First-principles data

gas-phase reaction Mo(cyclo[CH2CHCHCHCHCHCH])(CO)2 + C6H5OH → MoH(cyclo[CH2CHCHCHCHCHCH])(OC6H5)(CO)2, second reactant: a molecular model of a phenolic hydroxyl; surface modeled: an oxidised carbon mask, or a resist | PBE0-D3(BJ)//ωB97X-D3(BJ) (remark: not checked against measurements; a species has a lower, rearranged form) | reaction enthalpy ΔH_r (298 K): -50.5 kJ mol⁻¹
gas-phase reaction Nb(NtBu)Et3 → Nb(NtBu)HEt2 + C2H4 | ωB97M-V//PBE0-D3(BJ) (remark: not checked against measurements) | ΔrH(298 K): 111.7 kJ mol⁻¹ | reaction Gibbs free energy at 298 K and 1 bar: 73 kJ mol⁻¹ | reaction Gibbs free energy at 500 K and 1 bar: 44 kJ mol⁻¹ | reaction Gibbs free energy at 700 K and 1 bar: 14 kJ mol⁻¹
gas-phase reaction Al(acac)(CH3)2 → Al(acac)(CH3) + CH3, acac: acetylacetonate | rev-vdW-DF2//PBE0-D3(BJ) (remark: not checked against measurements) | heat of reaction, ΔH, at 298 K: 320.6 kJ mol⁻¹
the gas-phase reaction BH2N(CH3)2 → BH2N(CH2)(CH3) + H | ωB97M-V//PBE0-D3(BJ) (remark: not checked against measurements) | heat of reaction, ΔH, at 298 K: 390.8 kJ mol⁻¹
gas-phase silyl group transfer between AlCl₃ and SiH₄ producing Al(SiH₃)Cl₂ and HCl | PW6B95-D3(BJ)//ωB97X-D3(BJ) (remark: not checked against measurements) | reaction enthalpy ΔH_r (298 K): 137.2 kJ mol⁻¹
gas-phase silyl group transfer between Pt(CH₂CHCH₂)₂ and SiH₄ producing Pt(CH₂CHCH₂)(SiH₃) and CH₃CHCH₂ | CCSD(T)//ωB97X-D3(BJ) (remark: not checked against measurements) | reaction enthalpy ΔH_r (298 K): 65.4 kJ mol⁻¹
the gas-phase ligand exchange WO2Cl2 + AlH3 → WH(O)2Cl + AlH2Cl | CCSD(T)//ωB97X-D3(BJ) (remark: not checked against measurements) | reaction enthalpy ΔH_r (298 K): -37.3 kJ mol⁻¹
gas-phase reaction Y(MeCp)3 + H2O → Y(MeCp)2(OH) + MeCpH | r2SCAN-D4//PBE0-D3(BJ) (remark: not checked against measurements) | ΔrH(298 K): 10.2 kJ mol⁻¹
gas-phase reaction InMe2Et → InHMe2 + C2H4 | r2SCAN-D4//PBE0-D3(BJ) (remark: not checked against measurements) | ΔrH(298 K): 102.7 kJ mol⁻¹
gas-phase reaction TeH(nPr) → Te + C3H8 | r2SCAN-D4//PBE0-D3(BJ) (remark: not checked against measurements; spin-orbit coupling is treated only roughly) | ΔrH(298 K): 70.2 kJ mol⁻¹
metathesis reaction TiBr₄ + SiH(CH₃)₃ → TiHBr₃ + SiBr(CH₃)₃ in the gas phase | ωB97M-V//ωB97X-D3(BJ) (remark: not checked against measurements) | reaction enthalpy ΔH_r (298 K): 49.3 kJ mol⁻¹ | ΔG_r at 1 bar and 100 °C: 41.6 kJ mol⁻¹ | ΔG_r at 1 bar and 200 °C: 39.0 kJ mol⁻¹ | ΔG_r at 1 bar and 300 °C: 36.2 kJ mol⁻¹ | ΔG_r at 1 bar and 400 °C: 33.3 kJ mol⁻¹
WO₂Cl₂ + SiH₄ → WO(SiH₃)(OH)Cl₂ (addition, gas phase) | PW6B95-D3(BJ)//ωB97X-D3(BJ) (remark: not checked against measurements) | reaction enthalpy ΔH_r (298 K): 39.6 kJ mol⁻¹
the gas-phase reaction WBr6 + NH3 → WBr5(NH2) + HBr | ωB97M(2)//PBE0-D3(BJ) (remark: not checked against measurements) | ΔrH(298 K): 1.5 kJ mol⁻¹
the gas-phase ligand exchange MoH2Cp2 + AlCl3 → MoH2CpCl + AlCpCl2 | PBE0-D3(BJ)//ωB97X-D3(BJ) (remark: not checked against measurements) | reaction enthalpy ΔH_r (298 K): 173.4 kJ mol⁻¹
gas-phase reaction Ru(C2H5)Cp(CO)2 + cyclo[NHSiH2NHSiH2] → Ru(NHSiH2NHSiH2CH2CH3)Cp(CO)2, second reactant: a molecular model of a silazane ring of two Si; surface modeled: silicon nitride | PBE0-D3(BJ)//ωB97X-D3(BJ) (remark: not checked against measurements; a structure keeps a stray imaginary mode) | reaction enthalpy ΔH_r (298 K): -26.7 kJ mol⁻¹
gas-phase reaction SiBr2(CH3)2 → SiBr2CH3 + CH3 | CCSD(T)//PBE0-D3(BJ) (remark: not checked against measurements) | heat of reaction, ΔH, at 298 K: 381.8 kJ mol⁻¹
gas-phase reaction Ta(NtBu)(NMe2)3 + H2 → Ta(NtBu)H(NMe2)2 + HNMe2 | ωB97M-V//PBE0-D3(BJ) (remark: not checked against measurements) | ΔrH(298 K): 79.7 kJ mol⁻¹ | reaction Gibbs free energy at 298 K and 1 bar: 58 kJ mol⁻¹ | reaction Gibbs free energy at 500 K and 1 bar: 43 kJ mol⁻¹ | reaction Gibbs free energy at 700 K and 1 bar: 29 kJ mol⁻¹
gas-phase silyl group transfer between GeCl₄ and SiH₂Cl₂ producing GeCl₃SiHCl₂ and HCl | PW6B95-D3(BJ)//ωB97X-D3(BJ) (remark: not checked against measurements) | reaction enthalpy ΔH_r (298 K): 42.4 kJ mol⁻¹
gas-phase formation of MoO₂(CH₃O)Br and HBr from MoO₂Br₂ and CH₃OH by protonolysis | ωB97M-V//ωB97X-D3(BJ) (remark: this method missed its lab check on transition metals' reaction enthalpies) | reaction enthalpy ΔH_r (298 K): 5.7 kJ mol⁻¹ | ΔG_r at 1 bar and 100 °C: 7.1 kJ mol⁻¹ | ΔG_r at 1 bar and 200 °C: 7.9 kJ mol⁻¹ | ΔG_r at 1 bar and 300 °C: 8.6 kJ mol⁻¹ | ΔG_r at 1 bar and 400 °C: 9.2 kJ mol⁻¹
gas-phase reaction InH2(OiPr) → InH3 + Me2CO | ωB97M(2)//PBE0-D3(BJ) (remark: not checked against measurements) | ΔrH(298 K): 88.6 kJ mol⁻¹
gas-phase reaction Ga(iPr)Cl2 → GaHCl2 + propene | ωB97M(2)//PBE0-D3(BJ) (remark: not checked against measurements) | ΔrH(298 K): 112.3 kJ mol⁻¹
gas-phase reaction PH2(OiPr) → PH2(OH) + propene | PBE0-D3(BJ) (remark: not checked against measurements) | ΔrH(298 K): 81.2 kJ mol⁻¹ | reaction entropy at 298 K and 1 bar: 170 J/(mol K)
gas-phase reaction Nb(NMe2)5 + HF → NbF(NMe2)4 + HNMe2 | r2SCAN-D4//PBE0-D3(BJ) (remark: not checked against measurements) | ΔrH(298 K): -112.2 kJ mol⁻¹
gas-phase reaction Rh(Me-amd)(CO)2 + H2 → RhH(CO)2 + HMe-amd, Me-amd: N,N'-dimethylacetamidinato | PBE0-D3(BJ) (remark: not checked against measurements) | ΔrH(298 K): 119.4 kJ mol⁻¹ | reaction entropy at 298 K and 1 bar: 70 J/(mol K)
gas-phase reaction Al(CH2CHCH2)Cl2 → Al(CH2CHCH2)Cl + Cl | PBE0-D3(BJ) (remark: not checked against measurements) | heat of reaction, ΔH, at 298 K: 463.9 kJ mol⁻¹ | reaction entropy at 298 K and 1 bar: 121 J/(mol K)
gas-phase reaction TiI3 → TiI2 + I | ωB97M-V//PBE0-D3(BJ) (remark: not checked against measurements; unsure, as CCSD(T) disagrees) | heat of reaction, ΔH, at 298 K: 249.5 kJ mol⁻¹
gas-phase reaction BiEt3 + H2O → BiEt2(OH) + C2H6 | ωB97M-V//PBE0-D3(BJ) (remark: not checked against measurements) | ΔrH(298 K): -35.9 kJ mol⁻¹ | reaction Gibbs free energy at 298 K and 1 bar: -41 kJ mol⁻¹ | reaction Gibbs free energy at 500 K and 1 bar: -45 kJ mol⁻¹ | reaction Gibbs free energy at 700 K and 1 bar: -49 kJ mol⁻¹
gas-phase reaction Cu(dmap)2 → CuH(dmap) + CH3N(CH3)CH2C(CH3)O, dmap: 1-dimethylamino-2-propoxide | ωB97M(2)//PBE0-D3(BJ) (remark: not checked against measurements) | heat of reaction, ΔH, at 298 K: 202.1 kJ mol⁻¹
the gas-phase insertion SiH4 + GeH2 → GeH3SiH3 | ωB97M-V//ωB97X-D3(BJ) | reaction enthalpy ΔH_r (298 K): -165.7 kJ mol⁻¹ | ΔG_r at 1 bar and 100 °C: -115.6 kJ mol⁻¹ | ΔG_r at 1 bar and 200 °C: -102.3 kJ mol⁻¹ | ΔG_r at 1 bar and 300 °C: -89.2 kJ mol⁻¹ | ΔG_r at 1 bar and 400 °C: -76.2 kJ mol⁻¹
the gas-phase reaction GeH3(NEt2) → GeH3(NHEt) + C2H4 | r2SCAN-D4//PBE0-D3(BJ) (remark: not checked against measurements) | ΔrH(298 K): 76.5 kJ mol⁻¹
the gas-phase reaction La(OiPr)3 + NH3 → La(NH2)(OiPr)2 + iPrOH | ωB97M-V//PBE0-D3(BJ) (remark: not checked against measurements) | ΔrH(298 K): 88.0 kJ mol⁻¹ | reaction Gibbs free energy at 298 K and 1 bar: 76 kJ mol⁻¹ | reaction Gibbs free energy at 500 K and 1 bar: 66 kJ mol⁻¹ | reaction Gibbs free energy at 700 K and 1 bar: 54 kJ mol⁻¹
gas-phase reaction Ir(hfac)(CO)2 → Ir(CO)2 + hfac, hfac: hexafluoroacetylacetonate | r2SCAN-D4//PBE0-D3(BJ) (remark: not checked against measurements; spin-orbit coupling is treated only roughly) | heat of reaction, ΔH, at 298 K: 464.0 kJ mol⁻¹